DFT results

crystal, symmetry, system, method, remark, average volume per atom [Å³ per atom]
AgAu8PdSr2, "P-6m2, hexagonal", 2 + 2 superlattice, DFT (PBEsol), -, 20.3
CoMoNi3, "Cm, monoclinic", -, r2SCAN meta-GGA, doubtful, 11.5
NbMo2Al, P4/mmm, -, r²SCAN+SOC, -, 16.0
NiPtAuZn, P4/mmm, 2 + 2 superlattice, r2SCAN meta-GGA, -, 14.2
ordered Mg0.5Cd0.5Te0.5Se0.5, "P4mm, tetragonal", 2 + 2 superlattice, r2SCAN meta-GGA, -, 24.8
AgCo2, "I4/mmm, tetragonal", -, EAM (force field), -, 13.3
ordered CaPdAlSi0.5Ge0.5, "Pm, monoclinic", 2 + 2 superlattice, DFT (PBEsol), -, 20.3
Ti4ZnRh, P4/nmm, 2 + 2 superlattice, PET-MAD-S 1.6 (machine-learned potential), -, 15.7
Co2HfMn2Zn, "P-4m2, tetragonal", 2 + 2 superlattice, r2SCAN meta-GGA, doubtful, 13.9
ordered Mo0.5W0.5O3, "P3, trigonal", 1 + 1 superlattice, DFT-LDA, -, 11.5
Fe3CoAl4, P4/mmm, -, SevenNet-l3i5 (machine-learned potential), -, 11.8
Ag3Ca2Ga, "R-3m, rhombohedral", -, r2SCAN meta-GGA, -, 21.4